{"formula": "monoclinic (P21/c) ZrO2 with La on 12.5% of the cation sites and W on 6.25% of the cation sites", "case": "stress-free, one quasi-random Zr26La4W2O64 cell", "xc": "r2SCAN+rVV10", "remark": "the monoclinic phase is strongly distorted", "La effective coordination number": 6.9, "mean bond length around La [Å]": 2.401, "Zr effective coordination number": 6.1, "mean bond length around Zr [Å]": 2.127, "W effective coordination number": 5.6, "mean bond length around W [Å]": 1.907}
{"formula": "La/H co-substituted tetragonal HfO2 of space group P42/nmc, with La on 3.12% of cation sites and H on 1.56% of anion sites", "case": "zero stress, one Hf31LaO63H special quasirandom structure (SQS)", "xc": "r2SCAN+rVV10", "remark": "the tetragonal cell is distorted, and is tetragonal only on average", "La effective coordination number": 7.8, "mean bond length around La [Å]": 2.408, "Hf effective coordination number": 6.5, "mean bond length around Hf [Å]": 2.129, "O effective coordination number": 3.2, "mean bond length around O [Å]": 2.136}